Calculated properties

PBEsol+DMFT predicts that MoMnF5 in C2/c has a calculated band gap of 3.2 eV.